Calculated properties

Calculations on gaseous IrBr(CO)2 (name: bromodicarbonyliridium) with ωB97M-V without VV10//ωB97X-D3(BJ) (remark: not checked against measurements) yield a static electronic polarizability (αxx + αyy + αzz)/3 of 13.3 Å³.
Calculations on a Zn atom (neighbours O at 1.90, 1.96 and 1.99 Å; nearest metal Zn at 2.64 Å; 1.96 Å from the defect) at an O vacancy (charge +1; the missing O was bonded to 4 Zn; nearest metals Zn at 1.9 Å, Zn at 2.0 Å, Zn at 2.8 Å, Zn at 2.9 Å and Zn at 3.2 Å) in non-crystalline In–Ga–Zn oxide with [In]:[Ga]:[Zn] = 1:3:6 with r²SCAN (remark: not checked against measurements; a learned potential made the glass; the isotropic part lacks core polarization; this form is never the stable one in HSE06) yield a zinc-67 isotropic hyperfine constant of 239 MHz, a ⁶⁷Zn hyperfine coupling Axx (smallest-magnitude principal value) of 228 MHz, a principal value of A(⁶⁷Zn) with the second-largest magnitude of 232 MHz and a principal ⁶⁷Zn HFCC (largest in magnitude) of 256 MHz.
With r2SCAN+rVV10, we obtain for initially bare Si0.5Ge0.5(100), with buckled dimers (p(2×2)), after adsorbing 3.3 HF per nm² (1.23 nm² cell) (remark: one random arrangement of the alloy) an avg. Bader partial charge prior to modification, surface Si binding 1 added F of 0.03 e, an average Bader charge on surface Si atoms with 1 added F, after surface modification of 1.03 e, a mean back-bond length before the modification step for surface silicon that takes up 1 added F (only bonds to germanium and silicon that remain intact) of 2.382 Å and a mean interatomic distance along the retained back-bonds between surface Si bound to 1 newly introduced F and its Ge and Si neighbours, following modification of 2.399 Å.
With ωB97M(2) with measured sublimation enthalpies, we obtain for the reaction IrF6(g) + 2 NH3(g) → Ir(s) + N2(g) + 6 HF(g) (remark: the same calculation in ωB97M-V missed its lab check) a heat of reaction at 298 K (ΔH) of -6.04 eV.
With HSE06, we obtain for interstitial Pt in 4H-SiC [P63mc] (net spin 1 μB at charge +1 and 0 μB at charge 0) (remark: such barriers missed their lab check, and real ones can be far lower) a ΔEb for electron capture, q = +1 (classical, from potential energy curves along the configuration coordinate) of 0.93 eV, a Marcus electron-capture barrier, q = +1 of 1.10 eV, a classical barrier for hole capture at charge state 0 (configuration-coordinate diagram) of 0.56 eV and a non-radiative hole-capture barrier by Marcus theory, starting from charge state 0 of 0.12 eV.
With r2SCAN with HSE06 band edges, we obtain for interstitial carbon in monoclinic ZrO2 [P2_1/c] (remark: a lower state may be missing; an unsure finite-size correction; the host's gap may be too narrow) a (4+/2+) thermodynamic transition level above the valence band edge of 2.24 eV and a (4+/2+) thermodynamic transition level below the conduction band edge of 2.97 eV.
With r2SCAN+rVV10, we obtain for Gd-doped polar orthorhombic Hf0.5Zr0.5O2 (Pca2₁) with Gd on 6.25% of cation sites and charge-compensating vacancies on 1.56% of O sites ((001) film at -2% biaxial strain, one quasi-random Hf15Zr15Gd2O63 cell, uniform polarization reversal with the polar and spacer layers swapping roles) a mean anion travel with respect to the cation sublattice of 0.567 Å and a path-averaged effective charge of an anion of -2.03 e.
Calculations on the gas-phase dissociative ionization e⁻ + WF5(OtBu) → WF4(OtBu)⁺ (as loosely held pieces) + F + 2 e⁻ with PBE0-D3(BJ)//ωB97X-D3(BJ) (remark: not checked against measurements) yield an Eth (thermochemical, 0 K) of 11.98 eV.
With r2SCAN+rVV10, we obtain for the reaction Si-CH3 + HF → Si-F + CH4 of one molecule with one Si-CH3 bond in organosilicate glass (SiCOH) in porous form (methyl:Si = 2:3, cell formula Si27C18O45H54) (at one 1.84 Å bond picked for a low product, with the attacked Si bonded to 3 O and 1 C, and the leaving C to 3 H and 1 Si at angles of 109°, 111° and 113° to the bond, at the transition state) (remark: the glass is a bond-switching model) a net Bader charge of the silicon atom under attack of 3.19 e, a net Bader charge on the departing C of -0.70 e, a net atomic charge of the molecule's F from Bader analysis of -0.80 e and a Bader charge of the transferred hydrogen of 0.44 e.
With rev-vdW-DF2, we obtain for an adlayer of C2H5 on Al/Co-terminated CoAl(110) (0.91 nm² cell) a work function at a coverage of 7.7 per nm² of 3.56 eV, an average Bader charge per adsorbate at a coverage of 7.7 nm⁻² of -0.52 e, a work function at a coverage of 8.8 per nm² of 3.96 eV and an average Bader charge per adsorbate at a coverage of 8.8 nm⁻² of -0.56 e.
Calculations on zinc substituting for tin in a free-standing black-phosphorus-like puckered SnS monolayer with rev-vdW-DF2 (remark: an unsure charge correction; such values missed their lab check) yield a (2+/0) thermodynamic transition level above the valence band edge of -0.30 eV, a (2+/0) thermodynamic transition level below the conduction band edge of 1.80 eV and a charge-state transition energy E(+2/0) on the absolute vacuum scale of -5.09 eV.
Calculations on the reaction HfCp(NMe2)3 → C11H22HfN3* + H* (by C-H scission; HfCp(NMe2)3 = (cyclopentadienyl)tris(dimethylamido)hafnium) at a full inhibitor layer of butanal (bound by butanal → C4H7O* + ½ H2; 4.0 per nm²) on bare W(110) (1.48 nm² cell, gas at 10 Pa) with transition-state theory on rev-vdW-DF2//r2SCAN+rVV10 (remark: not checked against measurements; with estimated vibrations) yield an activation energy of the reaction from the adsorbed state, from the local Arrhenius slope at 250 °C of 1.90 eV, a log10 of the forward rate constant from the adsorbed state (s⁻¹) at 250 °C of -10.1 and a log10 of the reaction probability per impingement at T = 250 °C of -25.0.